Computed values

| Crystal | Space group | Case | Method | Remark | Result |
|---|---|---|---|---|---|
| α-cristobalite SiO<sub>2</sub>(101) slab bearing 4.9 single silanols (≡Si-OH) per square nanometer of surface | - | loss peak (mostly the O-H stretch of hydrogen-bonded OH bonded to Si; the higher in wavenumber of 2 such) in the infrared difference spectrum (after less before, reacting groups only, field normal to the surface, 20 cm-1 line width) of the step O-Mo(NMe2)3* → O-MoH(NMe2)2* + MeN=CH2 (earlier: Mo(NMe2)4 binds at O-H and loses NMe2 as HNMe2), simulation cell of 1.6 nm² | r2SCAN+rVV10 | such values missed their lab check in r2SCAN+rVV10; the product may have lower forms | harmonic wavenumber 3544 cm-1 |
| Si(110) covered with hydrogen except at the reacting site | - | band of the Si-Si stretch of SiH3 bonded to Si (mixed with the Ge-Si stretch of SiH2 bonded to Ge and Si; one mode per cell) at the reacting site after the step Si2H6(g) → Si2H5* + H* (at two bonded surface atoms (bare Si and bare Ge)), simulation cell of 1.3 nm² | r2SCAN+rVV10 | the product may have lower forms | harmonic wavenumber 451 cm-1 |
| wurtzite GaN | P63mc | Al on Ga's site next to a vacancy of Ga, charge -3, C1 symmetry, further mode above the host's phonon bands: the highest of 3, largest on an N with 3 Ga as neighbours | DFT-r2SCAN | - | harmonic wavenumber 803 cm-1 |
| hydroxylated monoclinic HfO2(-111), with 2.3 terminal OH and 2.3 bridging OH per nm² | - | loss peak (mostly the O-H stretch of OH bonded to Hf) in the infrared difference spectrum (after less before, reacting groups only, field normal to the surface, 20 cm-1 line width) of the step O-H* + Si(nPr)Cl3 → O-Si(nPr)Cl2* + HCl, 1.3 nm² cell | r2SCAN+rVV10 | such values missed their lab check in r2SCAN+rVV10; the product may have lower forms | harmonic wavenumber 3809 cm-1 |
| clean Ta(110) | - | band of the C-H stretch of CH bonded to two C and Ta (one mode per cell) at the reacting site after the step RuCp2 → Ru(C5H5)* + C5H5*, simulation cell of 1.2 nm² | r2SCAN+rVV10 | such values missed their lab check in r2SCAN+rVV10; the product may have lower forms | harmonic wavenumber 3193 cm-1; anharmonic wavenumber (Morse estimate) 3063 cm-1; harmonic wavenumber with D in place of H 2359 cm-1 |
| otherwise clean Si0.75Ge0.25(001)-2×1 | - | band of the Si-H stretch of SiH bonded to three Si (one mode per cell) at the reacting site before the step H* + H* → H2(g) (at the two atoms of one dimer (Si-H and Si-H)), simulation cell of 2.4 nm² | rev-vdW-DF2 | - | harmonic wavenumber 2091 cm-1 |
| hydroxylated α-Al<sub>2</sub>O<sub>3</sub>(0001) (15.3 bridging OH/nm²) | - | band of the O-H stretch of hydrogen-bonded OH bonded to two Al (one mode per cell) at the reacting site before the step O-H* + Si(nPr)Cl3 → O-Si(nPr)Cl2* + HCl, simulation cell of 1.4 nm² | DFT-PBEsol | such values missed their lab check in r2SCAN+rVV10 | harmonic wavenumber 3403 cm-1 |
| β-Si<sub>3</sub>N<sub>4</sub>(0001) covered with NH<sub>2</sub> (6.0 nm⁻²) and NH (6.0 nm⁻²) | - | band of the rock of NH2 bonded to Si (mixed with the bend of NH bonded to two Si; the lower in wavenumber of 2 such; one mode per cell) at the reacting site before the step N-MoF5* + N2H4 → N-MoF4(NHNH2)* + HF (earlier: MoF6 binds at N-H and loses F as HF; one surface proton had also moved), simulation cell of 1.5 nm² | r2SCAN+rVV10 | such values missed their lab check in r2SCAN+rVV10 | harmonic wavenumber 811 cm-1 |
| clean Ru(0001) | - | band of the symmetric Ru-O stretch of O bonded to three Ru (the lower in wavenumber of 2 such; one mode per cell) at the reacting site after the step RuO4 → RuO3* + O*, simulation cell of 1.0 nm² | rev-vdW-DF2 | such values missed their lab check in r2SCAN+rVV10; the product may have lower forms | harmonic wavenumber 514 cm-1 |
| bare W(110) | - | band of the symmetric C-H stretch of CH2 bonded to C and S (one mode per cell) at the reacting site after the step EtSH → SEt* + H* (EtSH dissociates at a bond to H), 1.1 nm² cell | rev-vdW-DF2 | such values missed their lab check in r2SCAN+rVV10; the product may have lower forms | harmonic wavenumber 2958 cm-1 |
| zincblende Si<sub>0.5</sub>Ge<sub>0.5</sub> | F-43m, #216 | Sn<sub>Ge</sub>–F<sub>i</sub> complex, an ordered alloy, charge +1, C1 but nearly Cs symmetry, local vibrational mode: the 3rd highest of 5 found about its light atoms, mostly of atoms other than the defect's F | HSE06 at r2SCAN's lattice | the defect has a further local mode, which wasn't calculated | harmonic wavenumber (64-site cell, one k-point) 431 cm-1 |